| crystal | case | functional | remark | result |
|---|---|---|---|---|
| bare W(110) surface | C atom (in C8H23HfN4; bonded to 3 H and N; one of 7 alike) of reacted Hf(NMe2)4 (split into C8H23HfN4 (on W) and H (on W)), surface coverage 0.88 nm⁻² | r2SCAN+rVV10 | other products may be lower | bond length C-H 1.10 Å; bond length C-N 1.47 Å; height above the adsorbate-free surface's top heavy atom 3.0 Å |
| Si(100)-(2×1), with one OH and one H on each dimer, and every OH on the same side of the row | C atom (in CHF2; bonded to H and 2 F, and to O of the surface) of reacted CF2 (turned into CHF2 (with H from the slab, on O)), coverage 0.85 per nm² | r2SCAN+rVV10 | other products may be lower | bond length C-H 1.09 Å; shortest bond length C-F 1.35 Å; longest bond length C-F 1.37 Å; bond length C-O (to the surface) 1.36 Å; height above the adsorbate-free surface's top heavy atom 0.9 Å |
| bare Ru(0001) | C atom (bonded to 2 H and 2 C; 3.7 Å above the adsorbate-free surface's top heavy atom; one of 3 alike) of intact adsorbed HexSH, coverage 0.99 per nm² | r2SCAN+rVV10 | at best metastable, as a reacted form is lower | bond length C-H 1.10 Å; bond length C-C 1.52 Å |
| amorphous SiO2 with 4.1 Si-CH3 per nm² | surface C atom (bonded to 3 H, and to Cl of the adsorbate; 0.9 Å below the adsorbate-free surface's top heavy atom) beside reacted Cl2 (split into CH3Cl (with CH3 from the slab, with no bond to the surface) and Cl (on Si)), coverage 0.69 per nm² | r2SCAN+rVV10 | one small patch, and a learned potential made the glass; other products may be lower | bond length C-H 1.09 Å; bond length C-Cl (to the adsorbate) 1.79 Å |
| hydroxylated monoclinic HfO2(-111), with 2.3 terminal OH and 2.3 bridging OH per nm² | C atom (bonded to H, 2 C and Mg; one of 5 alike) of intact adsorbed MgCp2, coverage 0.76 per nm² | r2SCAN+rVV10 | partly dissociated, with a bond stretched by over 18% | bond length C-H 1.08 Å; shortest bond length C-C 1.40 Å; longest bond length C-C 1.44 Å; bond length C-Mg 2.34 Å; height above the adsorbate-free surface's top heavy atom 2.0 Å |
| bare Co(0001) surface | C atom (in C2H5S; bonded to 2 H, C and S) of reacted EtSH (split into C2H5S (on Co) and H (on Co)), surface coverage 1.19 nm⁻² | r2SCAN+rVV10 | other products may be lower | bond length C-H 1.09 Å; bond length C-C 1.51 Å; bond length C-S 1.85 Å; height above the adsorbate-free surface's top heavy atom 3.4 Å |
| bare Mo(110) surface | C atom (in C4H4S; bonded to H and 2 C, and to Mo of the surface; C-C 1.43 to 1.44 Å, C-surface Mo 2.25 Å) of reacted thiophene (rearranged), surface coverage 0.89 nm⁻² | r2SCAN+rVV10 | other products may be lower | bond length C-H 1.09 Å; height above the adsorbate-free surface's top heavy atom 2.3 Å |
| bare RuAl(110) surface | C atom (bonded to H, 2 C and Ni; one of 2 alike) of intact adsorbed NiCp2, surface coverage 1.00 nm⁻² | r2SCAN+rVV10 | partly dissociated, with a bond stretched by over 18% | bond length C-H 1.09 Å; shortest bond length C-C 1.43 Å; longest bond length C-C 1.45 Å; bond length C-Ni 2.01 Å; height above the adsorbate-free surface's top heavy atom 3.3 Å |